V₃Ti₂HfN₆ [C2/m], +2% uniaxial strain along [001]; r²SCAN; d_max from Ti to its first coordination shell 2.194 Å; average Poisson strain -0.404 %
Zr4Ti3N7 [C2/m], -1% biaxial strain in the (001) plane; GGA-PBEsol; d_max from Ti to its first coordination shell 2.214 Å; strain perpendicular to the (001) plane 0.726 %
HfTiO4 [C2], -2% biaxial strain in the (001) plane; GGA-PBEsol; d_max from Ti to its first coordination shell 1.980 Å; strain perpendicular to the (001) plane 2.760 %
Ti8Si5Ge3 [Pm], +1% uniaxial strain along [010]; GGA-PBE; d_max from Ti to its first coordination shell 3.107 Å; average Poisson strain -0.352 %
SnTiS₄ [Imma]; GGA-PBE; d_max from Ti to its first coordination shell 2.495 Å
TiZrSi₄ [F222], -2.4% uniaxial strain along [100]; GGA-PBE; d_max from Ti to its first coordination shell 3.303 Å; average Poisson strain 0.406 %
Ti₃HfO₈ [P2/m], -2.4% biaxial strain in the (001) plane; GGA-PBE; d_max from Ti to its first coordination shell 1.996 Å; strain perpendicular to the (001) plane 2.868 %